| Formula | Case | Method | Remark | Migration energy along [310] [eV] |
|---|---|---|---|---|
| diffusion of the interstitial H along the Σ5 (001) twist grain boundary in diamond-cubic Si | q = -1 e | HSE06 hybrid DFT | not checked against measurements; no finite-size charge correction | 0.79 |